First-principles data

Compound	Symmetry	System	Theory	Remark	Result
Pt3La	Pm-3m	-	PBEsol	-	λ 0.227; electron mean free path at 300 K 13.71 nm
MoW2Ta3	P4/mmm	-	PBEsol	-	DOS within ~0.2 eV of E_F 0.706 states/eV per atom; isotropic shear modulus μ (Hill approximation) 80.81 GPa; aggregate Young's modulus Y (VRH) 219.5 GPa; C11 388.5 GPa; C12 194.8 GPa; C13 190.9 GPa
V5Fe2Ru	Cmmm	-	r2SCAN	doubtful: the cells may be in different spin or electronic states, so their differences needn't come from the stated change	ρ_calc 7.554 g cm⁻³; mean nearest-neighbour (NN) spacing 2.538 Å; lattice parameter a 5.960 Å; lattice parameter b 8.295 Å; c 4.156 Å; Ru–neighbour distance averaged over the 8 closest atoms 2.561 Å
BiCsTe2	R-3m	-	PET-OMAD-S (machine-learned potential)	without LO-TO splitting	maximum zone-center phonon frequency (no LO-TO splitting) 122 cm⁻¹
Al3GaC2O2	Fmm2	-0.8% uniaxial strain along [010]	HSE06	-	computed energy gap 1.9 eV
BiAlCd2O6	R3	-	HSE06	-	computed min. direct gap 2.385 eV
Ir3Ru	Pmmm	-	PET-OMAD-S (machine-learned potential)	-	isotropic shear modulus μ (Hill approximation) 259.3 GPa; aggregate Young's modulus Y (VRH) 631.3 GPa; Poisson's ratio (Voigt–Reuss–Hill average) 0.217; isotropic aggregate V_P 5.948 km s⁻¹; shear sound speed (polycrystalline) 3.575 km s⁻¹; θ_D^el 490.0 K
TiZr3O8	P-43m	+1.6% equibiaxial strain in (001)	SevenNet-l3i5 (machine-learned potential)	-	energy relative to the unstrained structure 6.202 meV atom⁻¹; mean in-plane stress (negative in compression) 5.433 GPa